First-principles data

compound	symmetry	case	theory	remark	CTL (-1/-2) referenced to the valence band edge, cell volume changed hydrostatically by +1.5% [eV]	charge transition level ε(-1/-2) relative to the VBM at +2% biaxial strain in the (001) plane, most favorable defect orientation [eV]	Fermi level above E_V at which the stable charge state changes between -1 and -2, for the lowest-energy defect orientation at -1% strain under uniaxial stress along [110] [eV]	Fermi level above E_V at which the stable charge state changes between -1 and -2, for the lowest-energy defect orientation at +1% strain under uniaxial stress along [110] [eV]
zinc-blende ZnSe	F-43m	vacancy of Zn, in its lowest form at each charge	hybrid DFT (HSE06)	a charge isn't stable at this strain; not checked against measurements	0.693	0.608	0.651	0.671